DFT-HSE06 run on V3O in I-42m finished: calculated electronic band gap = 0.0 eV
DFT-r2SCAN run on KSbF6 in R-3 finished: mean atomic volume = 15 A^3/atom
DFT-r2SCAN run on Sc4Ir2Tl in R-3m finished: mass per unit volume = 9.027 g/cm3, mean nearest-neighbour distance = 2.736 angstrom, unit-cell parameter a = 4.671 angstrom, cell length c = 22.45 angstrom, Tl-site bond length averaged over the 14 nearest neighbours = 3.092 angstrom
DFT-HSE06 run on MnAuCoGe in F-43m finished: mean atomic volume = 15 A^3/atom
DFT-PBEsol run on Al3B2Sb5 in I-4m2, (001)-plane biaxial strain: -4.5% finished: mean in-plane normal stress in the tension-positive convention = -5.845 GPa
PET-MAD-S 1.6 (machine-learned potential) run on TaRh2Al in P4/mmm finished: modulus of rigidity (Hill average) = 90.89 GPa, E_VRH = 237.3 GPa, C11 = 341.3 GPa, C12 = 104.4 GPa, C13 = 153.5 GPa, C33 = 328.9 GPa
PET-OMat-S (machine-learned potential) run on RuNi5 in Cmmm (remark: without LO-TO splitting) finished: highest Γ-point phonon frequency = 271 cm-1
DFT-r2SCAN run on USiS in P4/nmm finished: magnetization M = 0.8 Bohr magnetons per atom
DFT-HSE06 run on Pb2YNbO6 in C2/m, (001)-plane biaxial strain: +0.8% finished: longest Y–neighbour distance in the first coordination sphere = 2.257 angstrom, out-of-plane strain normal to (001) = -0.899 %
r2SCAN+D3(BJ) run on C3H6N8 in P-1 (remark: without LO-TO splitting) finished: highest Γ-point phonon frequency = 3526 cm-1
PET-OMat-S (machine-learned potential) run on TaRhCo2 in P4/mmm, (100)-plane biaxial strain: -1% finished: strain-induced change in total energy = 2.946 meV per atom, mean in-plane normal stress in the tension-positive convention = -3.687 GPa
EAM (force field) run on Ti3Ni4 in I4/mmm (remark: doubtful: it relaxed to a cell whose proportions differ from the given one's by over 8%; without LO-TO splitting) finished: highest Γ-point phonon frequency = 284 cm-1
LAK run on PbNiC2O6 in R-3m finished: maximum spin magnetic moment on a single atom = 1.753 μ_B
DFT-PBEsol run on C4H24Cl2N8NiO8Se4 in P-1 finished: calculated electronic band gap = 1.3 eV
DFT-HSE06 run on CaTiH4 in R-3m finished: formation enthalpy = -0.5 eV atom⁻¹
DFT-HSE06 run on kesterite Cu2ZnSnS4, uniaxial strain ∥ [110]: -3.6%, transverse dimensions constant finished: mean nearest-neighbour distance = 2.313 angstrom, minimum first-shell coordination distance d_min of Zn = 2.322 angstrom, longest Zn–neighbour distance in the first coordination sphere = 2.329 angstrom